Simulation summary

With TASK, we obtain for interstitial O near the SiO₂/Si(111) interface (amorphous SiO₂ layer, 6.2 Å away from interface 1, bonded to 2 silicon atom(s) when the charge is 0 and 2 when it is -2) (remark: one site in one model; shallow levels aren't counted; includes a wider rearrangement of the stack; its depth differs with its charge) a charge state of lowest formation energy over the whole Si band gap of -2 e.

With DFT-r2SCAN, we obtain for an O-vacancy center plus extra F in the near-interface region of the HfSiO₄/Si(001) structure (0.4 Å into amorphous HfSiO₄ from interface 1, the upper Si(001) face against HfSiO₄) (remark: one site in one model; shallow levels aren't counted) a charge state of lowest formation energy over the whole Si band gap of 1 e.